Calculated properties

| formula | case | functional | remark | optical permittivity along a | optical permittivity along b | optical permittivity along c |
|---|---|---|---|---|---|---|
| perovskite superlattice with BaTiO₃ and BaSnO₃ layered parallel to the (111) plane | 1 and 1 cation planes in turn, stress-free, space group Fm-3m, pseudocubic axes a ≤ b ≤ c | DFT (PBEsol) | the same calculation in PBEsol on the r2SCAN+rVV10 structure missed its lab check | 5.35 | 5.35 | 5.35 |
| perovskite-phase BaTiO₃ with Na occupying 2 of the Ba sites and Ta occupying 2 of the Ti sites in 8 formula units | single SQS, zero stress, space group Cm, pseudocubic a ≤ b ≤ c | DFT (PBEsol) | the same calculation in PBEsol on the r2SCAN+rVV10 structure missed its lab check | 5.81 | 5.81 | 5.54 |
| rutile TiO₂ with 1 Ti replaced by La and 1 interstitial lithium in a supercell of 16 formula units | lowest-energy configuration found, relaxed to zero stress, space group P1, parent rutile axes with a ≤ b | DFT (PBEsol) | the same calculation in PBEsol on the r2SCAN+rVV10 structure missed its lab check; the rutile cell is partly reconstructed; the rutile cell can't hold a distortion that may lower it | 6.46 | 6.52 | 7.82 |